LaNi3In6 (011) surface (space group Pmmn, No. 59), La-terminated, with In beneath
functional: r²SCAN
surface energy per unit area: 1.01 J/m^2